First-principles data

an isolated Mn atom adsorbed on 1L-WSe₂ at +1.5% biaxial strain was studied in HSE06//r2SCAN+rVV10 (remark: the same calculation in r2SCAN+rVV10 missed its lab check on barriers), where its hopping diffusion barrier in the easiest direction equals 0.002 eV. Within DFT (PBEsol), the band of the C-C stretch of CH bonded to two C and Ru (mixed with the bend of CH bonded to two C and Ru; the highest in wavenumber of 4 such; 2 modes per cell) at the reacting site after the step RuCp2 → Ru(C5H5)* + C5H5* on Ru(0001) surface with a (2×2) overlayer of O in hcp hollows at 0.25 ML coverage (1.0 nm² supercell) (remark: not checked against measurements; the product may have lower forms) is found to have an infrared intensity (per cell, field normal to the surface) of 0.0 km/mol. Within HSE06 + one-dimensional multiphonon theory, a defect pair of an Al-for-Zn substitution and a Ga-site vacancy in InGaZnO₄ (P2/m) (cation-ordered structure, total magnetic moment 1 μB for q = +1 and 0 μB for q = 0) (remark: one charge is never the lowest (negative U); the carrier changes its orbital on the way; from an extrapolated curve; other routes probably dominate; such values missed their lab check badly, and real capture can be far faster) is found to have a direct multiphonon capture cross-section at 300 K (hole capture at charge 0) of 4e-16 cm², a direct multiphonon capture cross-section at 150 K (hole capture at charge 0) of 5.8e-16 cm², a direct multiphonon capture cross-section at 450 K (hole capture at charge 0) of 3e-16 cm², a direct multiphonon capture coefficient at 300 K (hole capture at charge 0) of 3.2e-09 cm³/s and an activation energy of the capture cross-section near 300 K (hole capture at charge 0) of -0.02 eV. polar orthorhombic (Pca21) Hf₀.₅Zr₀.₅O₂ with N on 3.12% of the anion sites and compensating vacancies on 1.56% of the O sites ((111)-oriented film at 0% biaxial strain, single Hf₁₆Zr₁₆O₆₁N₂ special quasirandom structure) was studied in DFT (PBEsol) (remark: not checked against measurements), where its mean static permittivity (at fixed strain) equals 24.1, its static permittivity normal to the film (at fixed strain) equals 24.0, its mean optical permittivity equals 5.41, its static permittivity along the long axis a (at fixed strain) equals 21.4, its static permittivity along b (at fixed strain) equals 25.8 and its static permittivity along the polar axis c (at fixed strain) equals 25.1. Within ωB97M-V//ωB97X-D3(BJ), the gas-phase ligand exchange Ir(CH2CHCHCH2)Cp + AlCl3 → Ir(CH2CHCHCH2)Cl + AlCpCl2 (remark: not checked against measurements) is found to have a reaction enthalpy at 298 K of 165.2 kJ/mol, a Gibbs energy of reaction at 100 °C and 1 bar of 150.6 kJ/mol, a Gibbs energy of reaction at 200 °C and 1 bar of 147.1 kJ/mol, a Gibbs energy of reaction at 300 °C and 1 bar of 143.6 kJ/mol and a Gibbs energy of reaction at 400 °C and 1 bar of 140.3 kJ/mol. the gas-phase ligand exchange Ni(acac)2 + AlI3 → Ni(acac)I + Al(acac)I2 (acac: acetylacetonate) was studied in PBE0-D3(BJ)//ωB97X-D3(BJ) (remark: not checked against measurements; a ground state's spin is unsure), where its reaction enthalpy at 298 K equals -125.0 kJ/mol. Within r2SCAN with HSE06 band edges, an interstitial Ru atom in Al₇BN₈ (Cm) (ordered alloy) (remark: a lower state may be missing; a charge may not be stable; a further charge may be stable) is found to have a highest stable charge of 4 e. Within rev-vdW-DF2, an ordered monolayer of the alkene C13H24 (Ge-H* + R-CH=CH2 → Ge-CH2CH2R*, R = undec-10-enyl) on H–Ge(100)-2×1 (two H per dimer, one on each Ge) (surface density 3.13 molecules per nm², 1 in each cell) (remark: this kind of calculation missed its lab check; such tilts were far too large) is found to have a tilt of the tails from the surface normal of 59 degrees. Within r2SCAN+rVV10, Br-covered GaAs(110) at a coverage of 3.0 Br atoms/nm², starting from the clean surface (surface unit cell of 1.35 nm²) (remark: a rebuilt layer, which a real surface needn't reach; from a provisional projection) is found to have a mean ICOHP of the intact back bonds to As before the modification (lifted surface Ga bonded to 2 Br of the added atoms) of -5.55 eV and a mean ICOHP of the intact back bonds to As after the modification (lifted surface Ga bonded to 2 Br of the added atoms) of -4.85 eV. An O atom (neighbours In at 2.06 Å (which has 5 O), In at 2.08 Å (5 O), In at 2.36 Å (6 O), In at 2.51 Å (6 O)) in amorphous In-Zn mixed oxide with a molar In-to-Zn ratio of 1:1 (quenched, defect-free, sample ID 5) was studied in r2SCAN ΔSCF (remark: not checked against measurements; a learned potential made the glass), where its core-level O 1s binding-energy shift (relative to its element's mean in the defect-free film) equals -0.17 eV. Within r2SCAN meta-GGA, an O atom (bonded to 3 In and 1 Ga; 3.91 Å from the defect) at an O vacancy (charge +2; the missing O was bonded to 2 In and 1 Ga; nearest metals Ga at 2.1 Å, In at 2.4 Å, In at 2.4 Å, Zn at 2.9 Å and In at 3.5 Å) in amorphous In-Ga-Zn-O (In:Ga:Zn = 10:1:1) (remark: not checked against measurements; a learned potential made the glass; without the cell's charged background, about 0.2 eV higher per unit of positive charge; with the core hole its sign may differ) is found to have an initial-state O 1s binding-energy shift (relative to its element's mean in the defect-free film) of 0.17 eV and an initial-state O 1s binding-energy shift (relative to the same atom without the defect) of 0.02 eV. B at the [11̄0]-tilt Σ3 (112) coherent twin boundary in body-centered cubic W (interstitial solute, N/A = 1.36 nm⁻²) was studied in r2SCAN + Landauer transport (remark: this method missed its lab check on pure metals' clean boundaries; may not be converged), where its specific resistance added to the clean boundary's equals 0.016 fΩ m², its specific resistance equals 1.01 fΩ m², its mean electron reflection probability equals 45.9 % and its Landauer conductance per area equals 0.4535 ×10¹⁵ S/m². subsurface interstitial F under the Si-terminated tetragonal WSi2(112) surface (the most weakly bound atom of an adsorbed layer of 9.7 F atoms/nm² (8 per cell), with the others left on the surface, most stable site up to 2.15 Å deep) was studied in rev-vdW-DF2 (remark: a host atom moved far off its site; metastable, as a structure with a displaced host atom lies lower), where its vibrational frequency of F in the fixed host (lowest of three modes) equals 239 cm⁻¹, its vibrational frequency of F in the fixed host (middle of three modes) equals 261 cm⁻¹ and its vibrational frequency of F in the fixed host (highest of three modes) equals 482 cm⁻¹. A defect pair of a Zn-for-Al substitution and an Al-site vacancy in sapphire (Al₂O₃) (charge -2, spin 1, about C1 symmetry, nucleus: Zn with 6 O at 1.93 to 2.20 Å, part of the defect, 3.75 Å from the atom with the most spin) was studied in HSE06 hybrid DFT (remark: the isotropic part lacks core polarization), where its isotropic ⁶⁷Zn hyperfine coupling a equals -11.9 MHz and its axial ⁶⁷Zn hyperfine coupling b (A∥ = a + 2b) equals 1.95 MHz. Within r2SCAN meta-GGA, an In atom (bonded to 5 O; 3.03 Å from the defect) at an O vacancy holding two H (charge +2; as one H on metal and a hydroxyl; the missing O was bonded to 1 In and 2 Ga; nearest metals Ga at 1.9 Å, In at 2.2 Å, Ga at 2.5 Å, Ga at 2.8 Å and Ga at 3.6 Å) in amorphous In-Ga oxide (In:Ga = 1:2) (remark: such values missed their lab check, which had only other elements; a learned potential made the glass) is found to have a quadrupole coupling C_Q of ¹¹⁵In of 300 MHz and a field-gradient asymmetry η of 0.61. atomic H on Al–Ni-terminated NiAl(110) in the presence of 4.9 adsorbed Al(CH₃) per nm² (1.64 nm² surface supercell) was studied in optB88-vdW//rev-vdW-DF2 (remark: the same calculation in rev-vdW-DF2 missed its lab check on clean surfaces), where its formation energy (against H2(g)) equals -0.15 eV. Within DD-PBE0 on HSE06 geometries, La on Hf's site in monoclinic HfO2 (P21/c) (charge +2, spin 3/2, about C1 symmetry, nucleus: Hf with 7 O at 2.05 to 2.18 Å, 7.86 Å from the atom with the most spin) (remark: a lower, rearranged state exists; the isotropic part lacks core polarization) is found to have an isotropic ¹⁷⁷Hf hyperfine coupling a of -8.27 MHz and an axial ¹⁷⁷Hf hyperfine coupling b (A∥ = a + 2b) of 0.24 MHz. The band of the Si-O stretch of OH bonded to Si (mixed with the motion of the slab's own bonds; 2 modes per cell) at the reacting site after the step O-HfCl3* + tBuOH → O-HfCl2(OtBu)* + HCl (earlier: HfCl4 binds at O-H and loses Cl as HCl) on OH-terminated α-cristobalite SiO₂(101) with 4.9 single Si-OH groups per nm² (1.6 nm² supercell) was studied in DFT (PBEsol) (remark: such values missed their lab check in r2SCAN+rVV10; the product may have lower forms), where its harmonic wavenumber (intensity-weighted mean) equals 956 cm-1. Within optB88-vdW//rev-vdW-DF2, N₂H₄* → NH₂NH* + H* on ethylbenzene-precovered Mo(321) (1.2 molecules/nm²) (1.67 nm² cell, PhEt: ethylbenzene) (remark: not checked against measurements) is found to have a reaction energy (each species adsorbed separately) of -1.20 eV. the reaction SiFI3* → SiI3* + F* on Mo/Si-terminated tetragonal MoSi2(110) was studied in harmonic transition-state theory on optB88-vdW//rev-vdW-DF2 (remark: the same calculation in rev-vdW-DF2 missed its lab check on barriers; the saddle has no imaginary mode on a rigid slab; it probably has a faster way to split; an earlier saddle may be higher), where its log10 of the forward rate constant in s⁻¹ (200 °C) equals 6.4, its log10 of the forward rate constant in s⁻¹ (300 °C) equals 7.5, its log10 of the forward rate constant in s⁻¹ (400 °C) equals 8.3, its log10 of the backward rate constant in s⁻¹ (300 °C, per site at unit coverages) equals 9.5 and its log10 of the reaction probability per collision from the gas (300 °C) equals 0.0. Within TASK, O interstitial defect in the vicinity of the monoclinic ZrO₂(001)/a-SiO₂ interface (3.6 Å into the monoclinic ZrO2 from interface 1, bonded to 1 O + 3 Zr at charge +2, bonded to 3 Zr at charge -2) (remark: one site in one model; includes a wider rearrangement of the stack; the defect moves or rebonds away from this site; its depth differs with its charge; the same calculation in HSE06 missed its lab check) is found to have a transition level above valence band of monoclinic ZrO2 (0/-2) of 1.14 eV. Within DFT (PBEsol), Pd migration by the interstitial mechanism in CuAu-I ordered InGaAs2 (P-4m2) (an ordered alloy, path: the lowest for long-range travel within one plane, charge 0) (remark: not checked against measurements) is found to have a migration barrier of 0.18 eV. an extra Sn atom in amorphous Ru80P20 (relaxed from the largest voids, mean over sites) was studied in r2SCAN meta-GGA (remark: not checked against measurements; a learned potential made the glass), where its solution energy (against bulk Sn) equals 0.83 eV and its solution energy at the easiest hop's saddle (against bulk Sn) equals 2.68 eV. Cl/TaSi₂(101̄2) (adatom, Si-terminated surface, preadsorbed CH₃O at 7.9 nm⁻²) (1.53 nm² surface supercell) was studied in optB88-vdW//rev-vdW-DF2 (remark: the same calculation in rev-vdW-DF2 missed its lab check on clean surfaces; the surface itself rearranges; the layer rearranges into a lower form than its reference; an adsorbed state may be short-lived; the layer has a lower arrangement that the search missed; the search may have missed a lower arrangement of the layer; may include a further rebuilding of the surface), where its adsorption energy (negative if bound) equals -3.35 eV.